Computed values

amorphous-phase Y2O3, one Ar atom, deepest energy well in a single cell, centered 1.04 Å from the closest atom of the undisturbed matrix, with a closest contact of 2.84 Å between Ar and O / r2SCAN+rVV10 (remark: not checked against measurements; a learned potential made the glass; bonds of the glass change) / E_sol (vs. free gas, < 0 if bound): 0.53 eV / zero-point correction to the dissolution energy: 0.03 eV
adsorbate-free Au(111) surface, ordered monolayer of the carboxylic acid C13H10O2 (R-COOH → RCOO* + ½ H2, R = biphenyl-4-yl), 3.43 molecules/nm², 1 per cell / BEEF-vdW on rev-vdW-DF2 geometries (remark: this kind of calculation missed its lab check; such changes were mostly too negative; without the herringbone reconstruction) / work function shift ΔΦ on coating: -0.44 eV
HfO2, tetragonal, S.G. P42/nmc, cation sites 6.25% La and 6.25% Ta, Hf28La2Ta2O64 SQS supercell, one configuration, matched to the polar phase's (001) plane at -2% biaxial strain, own lowest-energy orientation / PBEsol (remark: the same calculation in r2SCAN+rVV10 missed its lab check; the tetragonal cell is distorted, and is tetragonal only on average) / total energy difference with respect to the Pca2_1 ferroelectric film: 19.1 meV per formula unit
diamond-cubic Ge [Fd-3m], interstitial F next to interstitial O, at the measured lattice, charge +1, Cs symmetry, atom: the defect's F, with 2 Ge as neighbours / r²SCAN / on-site force constant along the stiffest axis (all other atoms fixed): 15.7 eV/Å² / self-force constant along the middle principal axis with the rest of the lattice frozen: 5.48 eV/Å² / lowest eigenvalue of the single-atom Hessian (all other atoms frozen): 1.18 eV/Å²
Ga2O3 with an amorphous structure, O atom (bonded to 3 Ga; 3.49 Å from the defect) at interstitial H (charge -1; as a hydroxyl; nearest metals Ga at 2.4 Å, Ga at 2.5 Å, Ga at 2.7 Å, Ga at 2.7 Å and Ga at 2.8 Å) / LAK on r2SCAN geometries (remark: such values missed their lab check; a learned potential made the glass; metals trap two of the electrons) / ¹⁷O QCC (C_Q): 4.24 MHz
ZrO2 in the monoclinic P21/c phase, La substituting on 3.12% of cation sites and H on 1.56% of anion sites, σ = 0, single SQS configuration, Zr31LaO63H / r²SCAN / one third of the trace of the static dielectric tensor at fixed strain: 20.5 / smallest principal component of the clamped static dielectric tensor: 16.9 / intermediate principal static dielectric constant (strain-clamped): 21.5 / largest principal static εr at constant strain: 23.0
Si40O40N18C10H14 model of amorphous SiOCN with 11 at.% hydrogen, reaction Si-C + HBr → Si-Br + H-C of one molecule with one Si-C bond, single representative site, bond length 1.86 Å, nearest neighbors 2 O, 1 N and 1 C for the attacked Si and 2 H and 2 Si for the leaving C, whose other bonds lie at 109°, 110° and 112° to the breaking bond / r2SCAN+rVV10 (remark: barely checked against measurements; the glass is a bond-switching model; probably about 0.2 eV too low, to judge by coupled cluster on molecules; the highest of 2 saddles; a higher saddle may lie on the way) / TS energy (relative to the isolated molecule and bare glass): 1.44 eV / transition-state energy above the molecule's lowest state beside the bond: 2.04 eV
isolated Cr adatom at the B-type step (triangular microfacet) on Hf(0001) / RPBE (remark: the same calculation in r2SCAN+rVV10 missed its lab check on barriers; the search for paths was incomplete; a saddle lies slightly off the traced path) / hopping activation energy on the upper side of the step, on the terrace: 0.066 eV / hopping activation energy along the base of the step: 0.206 eV / barrier for adatom descent by rolling over the step edge, from the upper-edge site: 0.975 eV / saddle-point energy for hopping down the step relative to the terrace-diffusion saddle point: 0.977 eV / energy barrier for an adatom at the upper step edge to descend by exchange with a step-edge atom: 0.664 eV / excess energy of the exchange-descent transition state over the terrace-diffusion transition state: 0.666 eV
the reaction CH3CH2OH* → CH3CHOH* + H* on Mo(110) precovered with 8.9 Cl per nm², 1.12 nm² cell / optB88-vdW//rev-vdW-DF2 (remark: the same calculation in rev-vdW-DF2 missed its lab check on clean surfaces' barriers; the layer rearranges into a higher form than its reference, and a lower one may exist; an adsorbed state may be short-lived; only an estimate, as no saddle converged) / reverse activation barrier from the separately adsorbed products: 0.04 eV
Zn on Ti's site in amorphous Ti35Al15N50, mean over sites / r²SCAN (remark: not checked against measurements; a learned potential made the glass) / site-substitution energy against elemental bulk Zn and Ti: 2.63 eV
an O vacancy near the interface of nitrided SiO2 on Si(001), 2.7 Å into the amorphous SiO2 from interface 1, at a site bonded to 2 Si / HSE06 (remark: one site in one model) / spin-only total magnetic moment of the supercell, charge state +1: 1 μB / shortest distance between Si atoms on opposite sides of the vacancy, charge state +1: 2.99 Å / largest atomic Hirshfeld spin population, on Si, charge state +1: 0.40 μB
the first transition state in the aqueous oxidation of the Si-Ge bond of Si(OH)3-GeH3 (a cluster model of SiGe) by H2O2 with NH3, 3 further explicit waters, etchant at 1 mol/L, its parts already together, multistep oxidation; at this point: Si-O forms / ωB97M-V/SMD//B3LYP-D4 / Si-Ge Wiberg bond order (bond to the leaving group): 0.87 / intrinsic atomic orbital partial charge on the central silicon atom: 1.55 e / intrinsic atomic orbital (IAO) charge of the departing germanium: 0.12 e / Si-O Wiberg bond order (forming bond): 0.20